{"compound": "AlScN2 (110)", "space_group": "P4/mmm, No. 123", "system": "6.5 Å film", "method": "PET-MAD-S 1.6 (machine-learned potential)", "γ_surf [J m⁻²]": 1.28}
{"compound": "InScO3 (0001)", "space_group": "R-3, No. 148", "system": "14.2 Å film", "method": "r2SCAN+rVV10", "ionization potential (IP) [eV]": 6.42}
{"compound": "Pt7Au", "space_group": "Fm-3m", "method": "EAM (force field)", "ΔE_mix vs. Fm-3m Pt and Fm-3m Au [meV atom⁻¹]": 92.43, "polycrystalline Poisson's ratio ν (Hill average)": 0.408, "polycrystalline P-wave velocity [km/s]": 3.984, "transverse wave speed cT in a polycrystalline solid [km/s]": 1.572, "elastic Debye temperature θD [K]": 213.7}
{"compound": "InYN2 (100)", "space_group": "P4/nmm, No. 129", "system": "5.2 Å film", "method": "PBEsol", "remark": "doubtful: it includes the strain energy of another functional's geometry", "γ_surf [J m⁻²]": 2.19}
{"compound": "B20 SnRh (001)", "system": "7.6 Å film", "method": "rSCAN", "density of electronic states g(E) within roughly 0.2 eV on either side of the Fermi level [states/eV per atom]": 0.568}
{"compound": "SiC", "space_group": "I-4m2, No. 119", "system": "In replacing Si, under +0.5% of biaxial strain in the (001) plane, 1 in 16", "method": "SevenNet-0+D3(BJ) (machine-learned potential)", "substitution energy [eV]": 3.52}
{"compound": "TiHfPbCaO6", "space_group": "Pm, No. 6", "method": "revPBE+U", "remark": "doubtful: it includes the strain energy of another functional's geometry", "mixing enthalpy with respect to Pmm2 CaPbTi2O6 and Pmm2 CaPbHf2O6 [meV atom⁻¹]": 5.222}
{"compound": "Bi2Sb2S3Te2Se", "space_group": "Cm, No. 8", "method": "SCAN", "calculated bandgap [eV]": 0.38}